Simulation summary

Task: estimate the PBE0-D3(BJ)/SMD//B3LYP-D4 result for aqueous H2O2 oxidation, with HCl participating, of the Si–Ge bond in a cluster mimicking SiGe (SiH2(GeH3)-GeH3) (3 further explicit waters, etchant at 1 mol/L, its parts already together, one-step oxidation) (remark: this method missed its lab check; ωB97M-V's barriers for Ge and SiGe are far above those from measured etch rates).
Answer: overall free-energy barrier ΔG‡ (25 °C, largest climb from the reactants or any earlier minimum) 121.9 kJ mol⁻¹ and log10 of the pseudo-first-order Eyring rate constant per bond in s⁻¹ at 25 °C and 1 mol/L preassociated etchant -8.6

Q: What does optB88-vdW//rev-vdW-DF2 give for the reaction SiBr3I* → SiBr3* + I* on Si-terminated tetragonal WSi2(112) (remark: the same calculation in rev-vdW-DF2 missed its lab check)?
A: The transition-state energy referenced to the vapor-phase reactant is -0.89 eV.

Task: estimate the HSE06 result for the Al-O pair (Al_Ga–O_i) in Ga1 In1 O4 Zn1 in P2/m (with its cations ordered, in its lowest form at each charge) (remark: the supercell may bias an open shell's anisotropy; not checked against measurements).
Answer: change in formation energy per unit tensile biaxial strain in the (001) plane for charge state +1 with the Fermi level at the valence band maximum 100 meV/% and strain derivative of the defect formation energy under uniaxial tension along [100], charge state +1, Fermi level at the VBM 10 meV/%

Task: estimate the rev-vdW-DF2 result for Zn_Si in IrSi(011) (Si termination, depth 4.5 Å) (axes b < a < c).
Answer: height of Zn relative to the top atomic plane of the clean surface -4.50 Å, off-site displacement of Zn 0.12 Å, shortest Zn–Ir distance 2.50 Å, shortest Zn–Si distance 2.70 Å, net Bader charge of Zn 0.41 e and maximum host-atom displacement 0.17 Å

Q: What does r2SCAN give for Zn on Al's site near the interface of amorphous Al2O3 on amorphous InGaZn4O7 (5.2 Å into the amorphous Al2O3 from interface 1, at a site bonded to 4 O) (remark: one site in one model; a metastable level in HSE06; the glass itself may hold the carrier; the same calculation in HSE06 missed its lab check)?
A: The trap energy ET − EV for the 0/-1 transition, with respect to the a-InGaZn4O7 valence band is 0.15 eV.

Task: estimate the RPBE ΔSCF on r2SCAN+rVV10 geometries result for a surface Rh atom (bonded to 9 Rh, and to Cl and Hf of the adsorbate; 0.1 Å above the adsorbate-free surface's top heavy atom; one of 2 alike) beside intact adsorbed HfCl4 on pristine Rh(111) (coverage 1.01 per nm²) (remark: its lab check passed, but had no case like this).
Answer: Rh 3d5/2 core-level binding energy (CLBE, Fermi-level reference, aligned to one measured peak) 306.94 eV and ΔBE(Rh 3d5/2) vs. the substrate peak -0.28 eV

Q: What does r2SCAN give for Ge in Fd-3m (in tension along [221], other stresses relaxed) (remark: on a k-mesh that may miss the band edges)?
A: The computed band gap at 12.5% tensile strain is 0.00 eV, the computed band gap at 15% tensile strain is 0.00 eV, the computed band gap at 17.5% tensile strain is 0.00 eV, the computed band gap at 20% tensile strain is 0.00 eV, the computed band gap at 22.5% tensile strain is 0.00 eV and the computed band gap at 25% tensile strain is 0.00 eV.

Task: estimate the harmonic transition-state theory on optB88-vdW//rev-vdW-DF2 result for the surface reaction Ru(CH2CHCHCH2)(CO)3(ads) + O(ads) → Ru(CH2CHCHCH)(CO)3(ads) + OH(ads) on Ru(0001) (remark: the same calculation in rev-vdW-DF2 missed its lab check on barriers; a much lower path may exist).
Answer: lg(kf/s⁻¹) at 200 °C, site-normalised, unit coverages -11.5, lg(kf/s⁻¹) at 300 °C, site-normalised, unit coverages -7.0, lg(kf/s⁻¹) at 400 °C, site-normalised, unit coverages -3.8 and log10 of the site-normalized backward rate constant in s⁻¹ at unit coverages, 300 °C -4.0

Task: estimate the HSE06 result for a Si dangling bond (backed by three O) near the interface of SiO2 on Si(001) (model 2) (2.6 Å into the amorphous SiO2 from interface 1, total charge 0, reaction: Si-H + H2O → Si-OH + H2) (remark: one path at one site in one model; the products have a lower arrangement; not checked against measurements).
Answer: reverse reaction barrier 2.55 eV and reaction energy, ΔE -0.67 eV

Q: What does r2SCAN+rVV10 give for AlCl3 on dehydrated amorphous SiO2 with strained, exposed Si and 1.4 free OH/nm² (coverage 0.69 per nm², reacted: split into AlCl2 (on O) and Cl (on Si), 1 Al-Cl bond opened) (remark: this method missed its lab check; one small patch, and a learned potential made the glass; counts from the monomer, though the vapour can be largely dimers; the surface is metastable, as it has a lower form; other products may be lower)?
A: The reactive adsorption energy E_ads vs. gas-phase adsorbate (more negative = stronger binding) is -2.98 eV.

Q: What does PBEsol give for the band of the Hf-N stretch of NH2 bonded to Hf (mixed with the rock of NH2 bonded to Hf and Si; motion of the slab's own bonds; one mode per cell) at the reacting site after the step N-HfCl3* + NH3 → N-HfCl2(NH2)* + HCl (earlier: HfCl4 binds at N-H and loses Cl as HCl) on β-Si3N4(0001) covered with NH2 (6.0 nm⁻²) and NH (6.0 nm⁻²) (1.5 nm² cell) (remark: not checked against measurements; the product may have lower forms; less sure, as it couples to atoms that were held; rough, from few k-points)?
A: The integrated IR absorption intensity per cell, summed over both in-plane polarisations is 200 km/mol.

Task: estimate the r2SCAN result for Mo solute in Co1 Si2 in Fm-3m (rich limits set by the pure elements or spontaneous vacancies, ignoring other compounds) (remark: this method missed its lab check; this route is in doubt).
Answer: activation energy for Co-vacancy-mediated diffusion at equilibrium under Co-rich conditions, referenced to the most stable site 6.18 eV and equilibrium activation energy for diffusion by the Co vacancy mechanism, relative to its most stable site (Si-rich limit) 3.49 eV

Q: What does optB88-vdW//rev-vdW-DF2 give for SiCl2F* → SiClF* + Cl* on Ni/Si-terminated NiSi(111) (remark: the same calculation in rev-vdW-DF2 missed its lab check)?
A: The activation energy from the adsorbed reactant is 0.27 eV.

Task: estimate the r2SCAN result for interstitial F at the Σ5 (310)[001] symmetric tilt grain boundary in θ-CuAl2 (one solute atom per 0.91 nm²) (remark: not checked against measurements).
Answer: Rice-Wang strengthening energy per solute atom (positive = strengthening, negative = embrittling), solute in its most stable site on either fracture surface -1.42 eV, ΔW_sep per unit area with the solute on its preferred fracture surface, at the most stable site -0.25 J m-2 and free-surface segregation energy ΔE_seg^FS in CuAl2, relative to the solute on an interstitial bulk site, for the most stable site on either fracture surface (negative = segregation favored) -1.53 eV

Q: What does HSE06 on r2SCAN+rVV10 geometries give for nonpolar layered hexagonal Al0.67Sc0.33N with its layers held flat and magnesium substituting for 4.17% of the cations and oxygen for 4.17% of the anions (stress-free, one quasi-random Al30Sc16Mg2N46O2 cell) (remark: not checked against measurements)?
A: The valence-band maximum relative to that of the wurtzite phase, aligned at the anions is 1.13 eV and the CBM relative to wurtzite CBM (aligned at the anions) is -0.47 eV.

Task: estimate the r2SCAN+rVV10 result for the band of the bend of OH bonded to two Al and Hf (the lower in wavenumber of 2 such; one mode per cell) at the reacting site after the step O-H* + HfI4 → O-HfI3* + HI on hydroxylated α-Al2O3(0001) (15.3 bridging OH/nm²) (1.4 nm² cell) (remark: such values missed their lab check in r2SCAN+rVV10; the product may have lower forms).
Answer: vibrational frequency in the harmonic approximation 1083 cm⁻¹ and harmonic wavenumber after deuteration (H → D) 807 cm⁻¹